DFT results

InGaZnO$_{4}$ quenched into the amorphous state at 3 K ps⁻¹, Zn atom (bonded to 4 O; 3.65 Å from the defect) at an O vacancy holding one H (charge +1; as H on metal; the missing O was bonded to 2 Ga and 1 Zn; nearest metals Ga at 1.7 Å, Zn at 1.8 Å, Ga at 2.1 Å, Zn at 3.6 Å and In at 3.6 Å); r2SCAN (remark: such values missed their lab check; a learned potential made the glass; includes a lasting rearrangement of the glass); quadrupole coupling C_Q of ⁶⁷Zn 27.6 MHz; field-gradient asymmetry η 0.69